{"compound": "near-interfacial V_O in an amorphous HfO2/In3GaZn2O8 bilayer, both layers amorphous", "system": "1.2 Å into the amorphous HfO2 from interface 2, total charge +1, reaction: H in the O vacancy → the vacancy + H on a nearby anion", "method": "HSE06", "remark": "one path at one site in one model; not checked against measurements", "forward barrier [eV]": 1.78}
{"compound": "a regular O atom near the interface of amorphous SiO2 on amorphous InGaZnO4", "system": "3.2 Å into the amorphous SiO2 from interface 1, total charge +1, reaction: O-H → H on another O, sought towards the channel's middle", "method": "r2SCAN", "remark": "one path at one site in one model; may include a change elsewhere in the stack; not checked against measurements", "forward barrier [eV]": 0.72, "reverse barrier [eV]": 1.89, "reaction energy (final less initial state) [eV]": -1.17}
{"compound": "near-interface regular oxygen atom, a-Al2O3 on a-InGa3Zn2O8", "system": "0.7 Å into the amorphous Al2O3 from interface 1, total charge +1, reaction: O-H → H on another O, sought towards the channel's middle", "method": "r2SCAN", "remark": "one path at one site in one model; the reactants have a lower arrangement; not checked against measurements", "forward barrier [eV]": 0.34, "reaction energy (final less initial state) [eV]": -1.15}
{"compound": "a Si dangling bond (backed by two Si and one O) near the interface of Hf0.5Zr0.5O2/SiO2 on Si(001)", "system": "0.6 Å into the Si from interface 1, the upper (001) face of Si against SiO2, total charge 0, reaction: Si• + H2 → Si-H + H", "method": "RPBE", "remark": "one path at one site in one model; the released atom ends up bonded, not free; the same calculation in HSE06 missed its lab check", "forward barrier [eV]": 0.79, "reverse barrier [eV]": 0.57, "reaction energy (final less initial state) [eV]": 0.22}
{"compound": "threefold-coordinated As with a dangling bond (bonded to one Al, one Ga and one In) near the interface of Al2O3 on As-terminated (001) In0.5Ga0.5As", "system": "1.0 Å into the In0.5Ga0.5As from interface 2, the lower As-terminated (001) face of In0.5Ga0.5As against Al2O3, total charge 0, reaction: As• + NH3 → As-NH2 + H", "method": "RPBE", "remark": "one path at one site in one model; the bonds that change differ from those named; the released atom ends up bonded, not free; not checked against measurements", "forward barrier [eV]": 0.97, "reverse barrier [eV]": 1.22, "reaction energy (final less initial state) [eV]": -0.25}
{"compound": "a Si dangling bond (backed by three Si) near the interface of HfSiO4 on Si(001)", "system": "0.6 Å into the Si from interface 1, the upper (001) face of Si against HfSiO4, total charge 0, reaction: Si• + H2 → Si-H + H", "method": "HISS", "remark": "one path at one site in one model; the released atom ends up bonded, not free; the same calculation in HSE06 missed its lab check", "forward barrier [eV]": 1.08}
{"compound": "ordinary In–O bond in the vicinity of the interface of amorphous Al2O3 on amorphous InGaZn4O7", "system": "2.0 Å into the amorphous InGaZn4O7 from interface 2, total charge 0, reaction: among the atoms of In-O + HF, a step that breaks In-O, Zn-F, Zn-O, Zn-O, O-H and Al-O and forms In-F, Zn-O, Zn-O, Zn-F, O-Al, Al-O and O-H", "method": "r2SCAN", "remark": "one path at one site in one model; a more direct path may be much lower; not checked against measurements", "forward barrier [eV]": 0.46, "reverse barrier [eV]": 0.99}
{"compound": "near-interfacial V_O in an amorphous HfO2/SiO2 bilayer, both layers amorphous", "system": "0.3 Å into the amorphous HfO2 from interface 1, total charge 0, reaction: the O vacancy + H2 → 2 H on its cations", "method": "RPBE", "remark": "one path at one site in one model; the H2 is bound to the site; the reactants have a lower arrangement; not checked against measurements", "forward barrier [eV]": 0.23, "reaction energy (final less initial state) [eV]": -1.00}
{"compound": "O₂Si-back-bonded Si dangling bond near the SiO2/Si(001) interface of model 2", "system": "0.9 Å into the amorphous SiO2 from interface 1, total charge 0, reaction: Si• + HF → Si-F + H", "method": "HISS", "remark": "one path at one site in one model; a route with other bond changes is lower; the released atom ends up bonded, not free; an end point may not be fully relaxed; more than one step, with one saddle converged; the path dips below its start; not checked against measurements", "forward barrier [eV]": 1.11}
{"compound": "an O vacancy near the interface of amorphous Al2O3 on amorphous SiO2", "system": "0.9 Å into the amorphous SiO2 from interface 1, total charge 0, reaction: Si-Si + H2 → Si-H + H-Si", "method": "HISS", "remark": "one path at one site in one model; not checked against measurements", "forward barrier [eV]": 2.85, "reverse barrier [eV]": 2.02, "reaction energy (final less initial state) [eV]": 0.83}
{"compound": "ordinary In–O bond in the vicinity of the interface of amorphous Al2O3 on amorphous InGaZnO4", "system": "2.0 Å into the amorphous InGaZnO4 from interface 1, total charge 0, reaction: In-O + NH3 → In-NH2 + H-O", "method": "r2SCAN+rVV10", "remark": "one path at one site in one model; the bonds that change differ from those named; an end point may not be fully relaxed; more than one step, with one saddle converged; not checked against measurements", "forward barrier [eV]": 1.01}
{"compound": "threefold-coordinated Si atom with one dangling bond and three Si neighbours, near the interface between Si2N2O and Si(001)", "system": "1.0 Å into the Si from interface 2, total charge 0, reaction: Si• + H2 → Si-H + H", "method": "RPBE", "remark": "one path at one site in one model; the released atom ends up bonded, not free; an end point may not be fully relaxed; the same calculation in HSE06 missed its lab check", "forward barrier [eV]": 0.81}
{"compound": "N DB with two Si back bonds near the Si3N4/Al0.25Ga0.75N interfaces on the polar faces", "system": "2.7 Å into the amorphous Si3N4 from interface 1, the metal face, (0001), of Al0.25Ga0.75N against Si3N4, total charge 0, reaction: N• + H2 → N-H + H", "method": "HISS", "remark": "one path at one site in one model; the dangling bond's spin starts on another atom; the released atom ends up bonded, not free; more than one step, with one saddle converged; not checked against measurements", "forward barrier [eV]": 0.27, "reverse barrier [eV]": 2.04}
{"compound": "ordinary In–O bond in the vicinity of the interface of amorphous HfO2 on amorphous In2O3", "system": "1.1 Å into the amorphous In2O3 from interface 2, total charge 0, reaction: In-O + H2 → In-H + H-O", "method": "HISS", "remark": "one path at one site in one model; an end point may not be fully relaxed; not checked against measurements", "forward barrier [eV]": 0.21, "reverse barrier [eV]": 0.73, "reaction energy (final less initial state) [eV]": -0.51}
{"compound": "ordinary carbon-carbon bond near the boundary between SiO2 and the polar faces of the 4H polytype of SiC (model 4)", "system": "1.1 Å into the 4H-SiC from interface 1, the Si face, (0001), of 4H-SiC against SiO2, total charge 0, reaction: C-C + NH3 → C-NH2 + H-C", "method": "HISS", "remark": "one path at one site in one model; not checked against measurements", "forward barrier [eV]": 3.41, "reverse barrier [eV]": 2.30, "reaction energy (final less initial state) [eV]": 1.11}
{"compound": "a Ge dangling bond (backed by two O and one Ge) near the interface of GeO2 on Ge(001) (model 2)", "system": "1.1 Å into the amorphous GeO2 from interface 1, total charge 0, reaction: Ge• + H2O → Ge-OH + H", "method": "r2SCAN+rVV10", "remark": "one path at one site in one model; the released atom ends up bonded, not free; an end point may not be fully relaxed; more than one step, with one saddle converged; the path dips below its start; not checked against measurements", "forward barrier [eV]": 1.40}
{"compound": "an O vacancy near the interface of amorphous HfO2 on amorphous InGaZn4O7", "system": "0.8 Å into the amorphous HfO2 from interface 2, total charge +2, reaction: H in the O vacancy + H on a nearby anion → the vacancy + H2", "method": "HISS", "remark": "one path at one site in one model; the reactants have a lower arrangement; not checked against measurements", "forward barrier [eV]": 0.28}
{"compound": "near-interface arsenic dangling bond (backed by two gallium atoms and one aluminum atom) in a stack of Al2O3 on arsenic-terminated GaAs(001)", "system": "1.0 Å into the GaAs from interface 2, the lower As-terminated (001) face of GaAs against Al2O3, total charge 0, reaction: among the atoms of As• + HF, a step that breaks As-H and Al-F and forms As-H and Al-F", "method": "HSE06", "remark": "one path at one site in one model; a more direct path may be much lower; the dangling bond's spin starts on another atom; an end point may not be fully relaxed; more than one step, with one saddle converged; not checked against measurements", "forward barrier [eV]": 1.96, "reverse barrier [eV]": 0.86}
{"compound": "a Ga dangling bond (backed by three N) near the interface of SiO2 on the polar faces of GaN", "system": "0.7 Å into the GaN from interface 1, the Ga face, (0001), of GaN against SiO2, total charge +1, reaction: Ga-H + H on an anion → bare Ga + H2", "method": "HISS", "remark": "one path at one site in one model; an end point may not be fully relaxed; not checked against measurements", "forward barrier [eV]": 0.64}
{"compound": "threefold-coordinated Ge atom with one dangling bond and three Ge neighbours, near the interface between SiO2 and Ge(001)", "system": "1.1 Å into the Ge from interface 2, total charge 0, reaction: Ge• + H2 → Ge-H + H", "method": "LC-ωPBE", "remark": "one path at one site in one model; not checked against measurements", "forward barrier [eV]": 1.28, "reverse barrier [eV]": 0.09, "reaction energy (final less initial state) [eV]": 1.19}
{"compound": "dangling bond on a silicon atom with two Si and one O nearest neighbors, in the vicinity of the HfO2/Si(001) interface", "system": "0.4 Å into the Si from interface 1, the upper (001) face of Si against HfO2, total charge +1, reaction: Si-H + H on an anion → bare Si + H2", "method": "HISS", "remark": "one path at one site in one model; a doubtful saddle; no saddle lies above both ends; more than one step, with one saddle converged; the same calculation in HSE06 missed its lab check", "forward barrier [eV]": 2.53}
{"compound": "Si_2Ge≡Si• center near the nitrided SiO2/Si0.75Ge0.25(110) interface (Si0.75Ge0.25 strained to match Si)", "system": "0.9 Å into the Si0.75Ge0.25 from interface 2, total charge 0, reaction: Si• + H2 → Si-H + H", "method": "HISS", "remark": "one path at one site in one model; the released atom ends up bonded, not free; the same calculation in HSE06 missed its lab check", "forward barrier [eV]": 1.17, "reverse barrier [eV]": 0.89, "reaction energy (final less initial state) [eV]": 0.27}
{"compound": "a Si dangling bond (backed by three O) near the interface of SiO2 on Si0.5Ge0.5(001) strained to Si", "system": "3.6 Å into the amorphous SiO2 from interface 2, total charge 0, reaction: Si• + H2O → Si-OH + H", "method": "LC-ωPBE", "remark": "one path at one site in one model; an end point may not be fully relaxed; more than one step, with one saddle converged; the path dips below its start; not checked against measurements", "forward barrier [eV]": 0.70}
{"compound": "a Si dangling bond (backed by three N) near the interface of Si3N4 on the polar faces of GaN", "system": "1.0 Å into the amorphous Si3N4 from interface 2, the N face, (000-1), of GaN against Si3N4, total charge 0, reaction: Si-H + NH3 → Si-NH2 + H2", "method": "r2SCAN", "remark": "one path at one site in one model; not checked against measurements", "forward barrier [eV]": 2.03, "reverse barrier [eV]": 1.19, "reaction energy (final less initial state) [eV]": 0.84}